First-principles data

DFT-r2SCAN predicts that monoclinic AgCuO (P21/m, monoclinic) has an enthalpy of formation of -0.36 eV atom⁻¹.

DFT-r2SCAN gives orthorhombic LaCu2BiO2Te2 (Cmm2, orthorhombic) (P4mm-type ordering) a calculated electronic band gap of 0.25 eV.

r2SCAN0 predicts that monoclinic Ba2SrWO6 (C2/m, monoclinic) (ε_biax = +2.25% in the (010) plane, all other strains zero) has a calculated electronic band gap of 5.29 eV.

DFT-r2SCAN gives monoclinic Ge2ZrSnO6 (Pm, monoclinic) a calculated electronic band gap of 2.70 eV.

DFT-PBEsol gives trigonal Ag4CuIn3 (P3m1, trigonal) (ε_biax = +1.6% in the (11-20) plane, all other strains zero) a D(E) averaged from about 0.2 eV below to about 0.2 eV above E_F of 0.283 states/eV per atom, an elastic strain energy of 5.358 meV/atom and an average of the two in-plane principal stresses (tension taken as positive) of 2.931 GPa.

rev-vdW-DF2 predicts that monoclinic RuSe4 (C2/m, monoclinic) has a D(E) averaged from about 0.2 eV below to about 0.2 eV above E_F of 0.317 states/eV per atom.

DFT (LDA) predicts that rhombohedral KIF6 (R-3m, rhombohedral) has a hole conductivity effective mass (directional harmonic mean) of 3.301 m_0.

DFT-PBEsol gives InAl4NSb4 (I-4) (at 1 GPa) an average volume per atom of 24.2 Å³/atom.

DFT-HSE06 predicts that Al2NP (R3m) has a calculated lowest direct band-gap energy E_dir of 0.320 eV.

DFT-PBEsol gives tetragonal Tl2MnGeTe4 (I-42m, tetragonal) a G_H of 13.17 GPa, a Young's modulus (Voigt–Reuss–Hill average) of 33.65 GPa, a maximum atom-resolved spin moment of 4.171 Bohr magnetons, a ν (Hill average) of 0.278, a polycrystalline longitudinal sound velocity of 2.405 km s⁻¹ and a transverse elastic wave velocity in the polycrystal of 1.334 km s⁻¹.

DFT-PBEsol predicts that tetragonal NpC6 (P4/mmm, tetragonal) (remark: not the ground state) has a ρ of 8.207 g cm⁻³, a mean NN distance of 1.604 Å, a lattice constant a of 4.380 Å, a lattice parameter c of 3.260 Å and a mean C-site bond distance (CN = 5) of 1.780 Å.

DFT-r2SCAN gives orthorhombic AuZn2 (Immm, orthorhombic) (in the unit cell of AuAg2) a D(E) averaged from about 0.2 eV below to about 0.2 eV above E_F of 0.278 states/eV per atom.